DFT results

At the r2SCAN+rVV10 level, the reaction [C4H10O3P]* + Mo(cht)(CO)3 → [C4H10O3P]Mo(cht)(CO)2* + CO (Mo(cht)(CO)3 = tricarbonyl(cycloheptatriene)molybdenum) at a full inhibitor layer of butylphosphonic acid (bound by BuPO3H2 + OH* → PC4H10O3* + H2O; 3.4 per nm²), less one molecule per cell, on a-SiO2 with a surface OH coverage of 4.1 per nm² (1.45 nm² periodic slab model) (remark: an unconfirmed saddle; one patch of a glass that a learned potential made; the slab has a lower form) shows a reacting Mo-O distance at the transition state of 2.31 Å and a reacting Mo-C distance at the transition state of 2.63 Å.
At the HSE06-D3(BJ)//r2SCAN+rVV10 level, the ligand transfer F* + SiHCl(CH3)2 → Cl* + SiHF(CH3)2, which hands Cl to a top Zr atom (originally bonded to 5 F and 3 O) on fluorinated monoclinic ZrO2(-111), with 18.0 F per nm² (1.33 nm² cell) (remark: not checked against measurements; the ligand ends on another atom; the starting site has a lower form; the surface is metastable, as it has a lower form) shows a reaction energy (from the separated reactants to the separated products) of -0.09 eV.